Simulation summary

At the r²SCAN level, Nb4N5 (I-4m2) shows a crystallographic density D_x of 7.74 g/cm^3, a signed distance to the hull of all other phases (positive above) of 45 meV/atom, a crystal binding energy relative to isolated atoms of 6.73 eV per atom and a total density of states (TDOS) at E_F of 0.26 per eV per atom.
At the PBEsol level, HgRhO2 (R-3m) shows a bulk elastic modulus of 88 GPa.
According to RPBE, a (0001)-oriented Sn5As6 surface (P-3m1) has a DFT (RPBE) adsorption energy for H* of 0.68 eV.
At the band alignment in G0W0 (on r2SCAN's bands) level, a (001)-oriented InNbMoO7 surface (P21/m) shows a G₀W₀ ionisation potential (IP) of 9.48 eV and a one-shot GW electron affinity at the most stable facet of 6.40 eV.
At the r²SCAN level, SrYScO4 (Pnma) shows a mean atomic volume of 13.6 A^3/atom.
According to r²SCAN, the (001) surface of Ni3Pt2Te (P4/nmm) has a surface energy γ of 0.08 J m⁻².
At the PBEsol level, a (001)-oriented ZrPt5Al surface (P4/mmm) shows a surface energy γ of 2.04 J m⁻².
At the r²SCAN level, SrPt2Si2 (P4/nmm) shows a mean atomic volume of 18.3 A^3/atom.